{"formula": "In4AsPSb2", "sg": "No. 82", "case": "+2% uniaxial deformation along [001], cell otherwise fixed", "xc": "DFT (LDA)", "energy relative to the unstrained cell [meV/atom]": 2.576, "uniaxial stress, positive in tension [GPa]": 1.475}
{"formula": "Mg5Zr3", "sg": "No. 139", "xc": "vdW-DF2", "formation energy [eV/atom]": 0.05}
{"formula": "ordered Zr0.25Ti0.75Se2", "sg": "No. 166", "xc": "rVV10", "density of states within about 0.4 eV of the Fermi level [states/eV per atom]": 0.311, "shear modulus (Hill average) [GPa]": 13.67, "Young's modulus (Hill average) [GPa]": 36.22, "elastic constant C11 [GPa]": 99.16, "elastic constant C12 [GPa]": 24.67, "elastic constant C13 [GPa]": 13.72}
{"formula": "CuInSSe", "sg": "No. 24", "case": "ε_[001] = -1.5%, uniaxial", "xc": "DFT-r2SCAN", "remark": "without LO-TO splitting", "highest zone-center phonon [cm-1]": 300}
{"formula": "NbTa2Mo3", "sg": "No. 35", "xc": "DFT-r2SCAN", "electron-phonon coupling constant λ": 0.533, "electrons' mean free path at 300 K [nm]": 7.952}
{"formula": "MgHf2C", "sg": "No. 194", "xc": "sX-LDA", "calculated band gap [eV]": 0.00}
{"formula": "Nb2MoIr", "sg": "No. 225", "xc": "DFT-r2SCAN", "electron-phonon coupling constant λ": 1.551, "electrons' mean free path at 300 K [nm]": 2.153}
{"formula": "Rb3Bi3Te2SSe3", "sg": "Cm", "case": "on the lattice of K3Bi3Te2SSe3", "xc": "DFT-HSE06", "calculated smallest direct gap [eV]": 1.709}
{"formula": "V2SiMoC4", "sg": "P3m1", "case": "-1.5% biaxial strain in the (0001) plane", "xc": "DFT-HSE06", "density of states within about 0.2 eV of the Fermi level [states/eV per atom]": 0.280, "energy relative to the unstrained cell [meV/atom]": 5.235, "mean in-plane stress, positive in tension [GPa]": -4.925}
{"formula": "Ir2PdLi3", "sg": "Cmmm", "xc": "SevenNet-0 (machine-learned potential)", "volume [Å³/atom]": 13.1}
{"formula": "Ta5Rh", "sg": "P4/mmm", "case": "+1% biaxial strain in the (001) plane", "xc": "HSE12", "volume [Å³/atom]": 17.4}
{"formula": "Ba3CaRu2O9", "sg": "P-3m1", "xc": "AM05", "remark": "doubtful: it includes the strain energy of another functional's geometry", "formation energy [eV/atom]": -2.29}
{"formula": "Ca2Rh3As", "sg": "No. 166", "xc": "PET-OMAD-S (machine-learned potential)", "volume [Å³/atom]": 17.1}
{"formula": "Zr2VN3", "sg": "No. 71", "xc": "DFT-HSE06", "calculated band gap [eV]": 0.00}
{"formula": "La6AlInC2", "sg": "No. 225", "xc": "DFT (LDA)", "density of states within about 0.4 eV of the Fermi level [states/eV per atom]": 0.733}
{"formula": "MoB3 (molybdenum triboride)", "sg": "No. 166", "case": "(0001)-plane biaxial strain: +2.4%, cell clamped out of plane", "xc": "DFT-PBEsol", "remark": "without LO-TO splitting", "highest zone-center phonon [cm-1]": 868}
{"formula": "LuScZnIn", "sg": "I4/mmm", "case": "-3% biaxial strain in the (110) plane", "xc": "DFT-r2SCAN", "density of states within about 0.2 eV of the Fermi level [states/eV per atom]": 0.630, "energy relative to the unstrained cell [meV/atom]": 10.31, "mean in-plane stress, positive in tension [GPa]": -2.433}
{"formula": "RuCu2", "sg": "P-3m1", "xc": "HISS", "lowest optical phonon at the zone centre (negative if imaginary) [cm⁻¹]": 101.7}
{"formula": "Zn2In2O5", "sg": "No. 160", "xc": "DFT-PBEsol", "lowest optical phonon at the zone centre (negative if imaginary) [cm⁻¹]": 59.30}
{"formula": "LaTaNbIr2", "sg": "No. 119", "xc": "DFT-HSE06", "lowest optical phonon at the zone centre (negative if imaginary) [cm⁻¹]": 100.1}
{"formula": "NiSnTe2", "sg": "No. 166", "xc": "DFT-PBEsol", "lowest optical phonon at the zone centre (negative if imaginary) [cm⁻¹]": 74.24, "resistivity from phonons at 300 K (in the basal plane) [μΩ cm]": 17.23, "resistivity from phonons at 300 K (along c) [μΩ cm]": 14.22, "electron-phonon coupling constant λ": 0.654, "electrons' mean free path at 300 K [nm]": 5.737}
{"formula": "Y2CuO2", "sg": "No. 139", "xc": "r2SCAN+D3(BJ)", "volume [Å³/atom]": 17.4}
{"formula": "Rb2PdTe2", "sg": "No. 71", "xc": "vdW-DF-C09", "volume [Å³/atom]": 34.0}
{"formula": "CaSiGeO5", "sg": "No. 15", "xc": "HISS", "calculated band gap [eV]": 6.87}